First-principles data

## hexagonal Zn3Pd2Sc3(10-10) surface in P-62m, 11.9-Å-thick slab
hybrid DFT (HSE06) results
theoretical band gap: 0.00 eV

## tetragonal Zn4MoTi5(1 1 0) surface in P4/mmm, 8.9-Å-thick slab
hybrid DFT (HSE06) results
theoretical band gap: 0.00 eV

## tetragonal In4TaTi5(1 1 0) surface in P4/mmm, 8.3-Å-thick slab
DFT-PBEsol results
theoretical band gap: 0.00 eV

## tetragonal AgCuMgI4 in I-4
OFR2 results
theoretical band gap: 2.15 eV

## tetragonal MoTiN(1 0 0) surface in P4/nmm, 4.6-Å-thick slab
DFT-PBEsol results
theoretical band gap: 0.00 eV

## CoTh, (001) surface slab, approx. thickness 8 Å, Pt instead of the outermost Co
DFT-PBEsol results
theoretical band gap: 0.00 eV

## monoclinic MnLiF4(0 1 0) surface in P21/c, 9.3-Å-thick slab
HSEsol results
theoretical band gap: 3.96 eV

## Cs2NiH4 in I4/mmm, (100) surface, 6.1 Å film
hybrid DFT (HSE06) results
theoretical band gap: 2.93 eV

## trigonal AlSiO3(10-10) surface in P-31m, 4.1-Å-thick slab
HISS results
theoretical band gap: 5.13 eV

## monoclinic Zn2HgMgSeS3 in Cm
r²SCANh+SOC results
theoretical band gap: 2.34 eV

## monoclinic Sr4PSbCl2 in P2/m
DFT (r2SCAN) results
theoretical band gap: 1.23 eV

## rhombohedral Pb5S3Te2(0 1 0) surface in R-3m, 4.3-Å-thick slab
HISS results
theoretical band gap: 2.06 eV

## rhombohedral Al3Ga2PAs4 in R3m
DFT (LDA) results
theoretical band gap: 0.99 eV

## monoclinic ZnTlLiSe2(0 1 0) surface in C2/m, 8.3-Å-thick slab
DFT (LDA) results
theoretical band gap: 1.92 eV

## Pb2SnSeTe2 in P3m1
optB86b-vdW results
theoretical band gap: 0.37 eV

## tetragonal FePdOTe(1 0 1) surface in P4/nmm, 7.0-Å-thick slab
hybrid DFT (HSE06) results
theoretical band gap: 0.00 eV

## orthorhombic Zn2Cd2MgS5(0 1 0) surface in Imm2, 7.9-Å-thick slab
DFT (r2SCAN) results
theoretical band gap: 2.51 eV

## tetragonal Ir2USi2(1 0 0) surface in P4/nmm, 6.1-Å-thick slab
DFT-PBEsol results
remark: not the ground state
theoretical band gap: 0.00 eV
experiment: bulk Ir2USi2 (CaBe2Ge2 type, P4/nmm): band gap = 0 eV (a metal, no gap)

## tetragonal AlAg4La5 in P4/mmm
DFT-PBEsol results
theoretical band gap: 0.00 eV

## orthorhombic NiSrGe2(1 0 0) surface in Cmmm, 10.3-Å-thick slab
hybrid DFT (HSE06) results
theoretical band gap: 0.00 eV

## tetragonal rubidium aluminate(1 1 0) surface in I-42d, 7.9-Å-thick slab
HSE12s results
theoretical band gap: 4.51 eV

## orthorhombic PdKH(1 0 0) surface in Cmcm, 13.6-Å-thick slab
hybrid DFT (HSE06) results
theoretical band gap: 1.45 eV

## orthorhombic In4Ni2MgCa(0 1 0) surface in Amm2, 4.2-Å-thick slab
DFT (r2SCAN) results
theoretical band gap: 0.00 eV

## monoclinic AlCu4 in P21/m
hybrid DFT (HSE06) results
theoretical band gap: 0.00 eV